At the HSE06 level, a (010)-oriented C6H12Cl2GeSe2 surface in Cmc2_1, No. 36 (outermost layer H, subsurface GeCSe2, from the bulk band edges) shows an electron affinity of 1.62 eV. According to HSE06, a (001)-oriented C12H10Cl3N2Sb surface in P-1, No. 2 (outermost layer Cl, subsurface 5 H, from the bulk band edges) has an electron affinity of 3.69 eV. At the r2SCAN level, a (20-1)-oriented SrZn2F6 surface in C2/m, No. 12 (outermost layer F, subsurface Zn, from the bulk band edges) shows an electron affinity of 2.98 eV. At the r2SCAN+rVV10 level, the (111) surface of Y2ZnSe4 in Fd-3m (ending in half a plane of Y over Zn, from the bulk band edges) shows an electron affinity of 4.05 eV. According to r2SCAN, a (11-20)-oriented Rb2PtC2 surface in P-3m1, No. 164 (outermost layer Rb2PtC2, subsurface Rb2PtC2, from the bulk band edges) has an electron affinity of 1.32 eV. According to HSE06, the (010) surface of BaUO4 in Pbcm (ending in 2 O over O, from the bulk band edges) has an electron affinity of 2.36 eV. According to HSE06, a (001)-oriented beta-tin difluoride surface in P2_12_12_1, No. 19 (outermost layer F, subsurface Sn, from the bulk band edges) has an electron affinity of 2.04 eV. At the HSE06 level, the (10-12) surface of hexagonal BaTiO3 in P63/mmc (ending in 2 O over Ba3O3 (out of Ba4O4), Ti and O, from the bulk band edges) shows an electron affinity of 2.43 eV. In the lab, BaTiO3 (phase not stated) shows an electron affinity of 3.82 eV (conduction band minimum relative to vacuum). According to r2SCAN+rVV10, the (0001) surface of SnSb2Te4 in R-3m (ending in Te over Sb, from the bulk band edges) has an electron affinity of 4.27 eV. According to r2SCAN+rVV10, a (110)-oriented Rb2CuBr2Cl2 surface in Cmce, No. 64 (outermost layer Cl, subsurface Br, from the bulk band edges) has an electron affinity of 5.38 eV. At the r2SCAN level, a (001)-oriented Cu2CdSiSeS3 surface in Cm, No. 8 (outermost layer half a plane of Cu, subsurface 2 S, from the bulk band edges) shows an electron affinity of 3.81 eV. According to HSE06, a (01-18)-oriented MgHgSe2 surface in R3m, No. 160 (outermost layer MgHgSe2, subsurface MgHgSe2, from the bulk band edges) has an electron affinity of 5.01 eV. According to r2SCAN, a (010)-oriented BiInO4 surface in P2/c, No. 13 (outermost layer 2 O, subsurface In, from the bulk band edges) has an electron affinity of 7.48 eV. According to r2SCAN, the (210) surface of La2HfO5 in Pnma (ending in 3 O over 2 O, from the bulk band edges) has an electron affinity of 1.55 eV. At the r2SCAN+U level, a (010)-oriented surface of purpurite (manganese(III) orthophosphate) (outermost layer O, subsurface MnPO2, from the bulk band edges) shows an electron affinity of 6.69 eV. According to HSE06, the (10-17) surface of LiErSe2 in R-3m (ending in half a plane of Li over Se, from the bulk band edges) (remark: 4f levels left out) has an electron affinity of 3.07 eV. According to HSE06, the (110) surface of Y7ScO12 in C2/c (ending in YO2 over Sc2O2, from the bulk band edges) has an electron affinity of 0.79 eV. At the r2SCAN+rVV10 level, a (110)-oriented GaAl4Sb5 surface in Imm2, No. 44 (outermost layer half a plane of Ga, subsurface Sb, from the bulk band edges) shows an electron affinity of 3.61 eV. At the r2SCAN level, a (001)-oriented Ag2Cu2TeO6 surface in C2/m, No. 12 (outermost layer half a plane of Ag, subsurface 2 O, from the bulk band edges) shows an electron affinity of 2.96 eV. According to r2SCAN+rVV10, a (001)-oriented C7H8CuIN2O surface in P-1, No. 2 (outermost layer H, subsurface H (out of CH), half a plane of C, C (out of CH), 2 H, C and H, from the bulk band edges) has an electron affinity of 2.13 eV. According to HSE06, a (1-10)-oriented Zn3(HPO4)(SeO3)2·H2O surface in P-1, No. 2 (outermost layer O, subsurface half a plane of O, half a plane of Se, H, half a plane of O, ZnSe, O and O, from the bulk band edges) has an electron affinity of 2.54 eV. At the r2SCAN level, a (10-12)-oriented carborundum surface in P6_3mc, No. 186 (outermost layer C, subsurface Si (out of SiC), C, C, half a plane of Si, Si (out of SiC), SiC (out of SiC2), C, C, 2 Si, Si (out of SiC), 2 C, C, Si, 2 Si (out of Si2C) and SiC, from the bulk band edges) shows an electron affinity of 3.87 eV. As measured, SiC (phase not stated) has an electron affinity of 4 eV. According to r2SCAN, a (10-11)-oriented Ca5P3H surface in P6_3/mcm, No. 193 (outermost layer half a plane of Ca2H, subsurface P, from the bulk band edges) has an electron affinity of 2.11 eV. At the HSE06 level, a (110)-oriented Li2MgBr4 surface in Cmmm, No. 65 (outermost layer half a plane of Li, subsurface 2 Br, from the bulk band edges) shows an electron affinity of 1.09 eV.